First-principles data

crystal, system, method, remark, thermochemical threshold energy at 0 K [eV]
gas-phase dissociative electron attachment e⁻ + GeMe3 → GeMe2 + CH3⁻, -, ωB97M-V//ωB97X-D3(BJ), not checked against measurements; a structure keeps a stray imaginary mode, 1.95
gas-phase ion-pair formation e⁻ + n-C3F7I → C2F5⁻ + CF2I⁺ + e⁻, parent molecule: heptafluoro-1-iodopropane, ωB97M-V//ωB97X-D3(BJ), not checked against measurements, 9.82
the gas-phase ion-pair formation e⁻ + ZnMe(NCO) → Zn(NCO)⁻ + CH3⁺ + e⁻, -, CCSD(T)//ωB97X-D3(BJ), not checked against measurements, 10.94
the gas-phase dissociative electron attachment e⁻ + SeO2(OH)2 → SeO(OH)2⁻ (as loosely held pieces) + O, -, r2SCAN-D4//ωB97X-D3(BJ), not checked against measurements, 0.69
electron-impact ion-pair formation from gas-phase Mg(SH)2 yielding Mg(SH)⁺ and SH⁻, -, r2SCAN-D4//ωB97X-D3(BJ), not checked against measurements, 8.61
the gas-phase dissociative electron attachment e⁻ + AlCl2Br → AlClBr⁻ + Cl, -, PBE0-D3(BJ)//ωB97X-D3(BJ), not checked against measurements, 2.47
the gas-phase dissociative ionization e⁻ + VO(OMe)2 → VO(OMe)⁺ + OCH3 + 2 e⁻, -, PBE0-D3(BJ)//ωB97X-D3(BJ), not checked against measurements, 11.83
gas-phase dissociative ionization e⁻ + TaF4(NHMe) → TaF3(NHMe)⁺ + F + 2 e⁻, -, r2SCAN-D4//ωB97X-D3(BJ), not checked against measurements, 12.74
gas-phase negative ion formation via e⁻ + IrF2(OH) → IrF(OH) + F⁻, -, B2GP-PLYP-D3(BJ)//ωB97X-D3(BJ), not checked against measurements, 0.03
gas-phase dissociative electron attachment e⁻ + TiCl3(NHtBu) → TiCl2(NHtBu) + Cl⁻, -, r2SCAN-D4//ωB97X-D3(BJ), not checked against measurements, 0.78
dissociative ionization of gaseous W(C6H6)2 by electron impact to give W(C6H6) + C6H6⁺ + 2 e⁻, -, B2GP-PLYP-D3(BJ)//ωB97X-D3(BJ), not checked against measurements; a ground state's spin is unsure, 13.63
electron-induced loss of a singly charged chlorine cation from gas-phase TaCl4I leaving neutral TaCl3I and 2 free electrons, -, CCSD(T)//ωB97X-D3(BJ), not checked against measurements, 16.45
the gas-phase dissociative ionization e⁻ + SeH(SiMe3) → Se(SiMe3) + H⁺ + 2 e⁻, -, ωB97M-V//ωB97X-D3(BJ), not checked against measurements, 16.69
"dissociative electron ionisation of an isolated ZnH(SH) molecule into ZnH⁺, neutral SH and 2 outgoing electrons", -, PBE0-D3(BJ)//ωB97X-D3(BJ), not checked against measurements, 11.53
the gas-phase dissociative electron attachment e⁻ + LaCl3(OMe2) → LaCl2(OMe2) + Cl⁻, -, B2GP-PLYP-D3(BJ)//ωB97X-D3(BJ), not checked against measurements, 2.08
the gas-phase dissociative electron attachment e⁻ + MoMeF4 → MoMeF3⁻ + F, -, B2GP-PLYP-D3(BJ)//ωB97X-D3(BJ), not checked against measurements, 2.81